Calculated properties

Calculations on an O vacancy near the interface of amorphous Al2O3 on amorphous InGaZn4O7 (6.7 Å into the amorphous InGaZn4O7 from interface 2, at a site bonded to 1 Ga + 1 In + 1 Zn) with r2SCAN (remark: one site in one model; the glass itself may hold the carrier; not converged with the cell's size; a lower structure may be missing; the same calculation in HSE06 missed its lab check) yield a (+2/0) charge transition level above the VBM of amorphous InGaZn4O7 of 0.90 eV.
Calculations on O vacancy in the vicinity of the a-InGaZn4O7/a-HfO2 interface (interface 1, depth 2.7 Å into a-InGaZn4O7, CN(Ga) = 1, CN(Zn) = 3) with HSE06 (remark: one site in one model; one charge is only metastable; includes a wider rearrangement of the stack; not converged with the cell's size; a lower structure may be missing; this method missed its lab check) yield a (+2/+1) charge transition level above the VBM of amorphous InGaZn4O7 of 3.60 eV, an energy from the +2/+1 transition level up to the amorphous InGaZn4O7 CBM of -1.13 eV, a (+2/+1) charge transition level above the VBM of amorphous HfO2 of 3.30 eV and an energy from the +2/+1 transition level up to the amorphous HfO2 CBM of 2.26 eV.